DFT results

bare MgO (100) substrate, surface Mg atom (bonded to 5 O, and to Cl of the adsorbate; 0.3 Å above the adsorbate-free surface's top heavy atom) beside reacted SiMe3Cl (split into C3H9Si (on O) and Cl (on Mg)), coverage 0.71 per nm² | r²SCAN+rVV10 (remark: other products may be lower) | min. Mg-O bond distance 2.13 angstrom | maximum Mg–O bond length 2.40 angstrom | d(Mg–Cl_ads) 2.39 angstrom